Simulation summary

DFT (PBEsol) run on CoTe5 in No. 10, at 3 GPa finished: lattice parameter a = 3.810 Å, b-axis lattice constant = 5.814 Å, lattice constant c = 7.227 Å, density ρ = 7.459 g/cm³, mean nearest-neighbour distance = 2.728 Å, shortest Te–X distance (X in the first shell) = 2.508 Å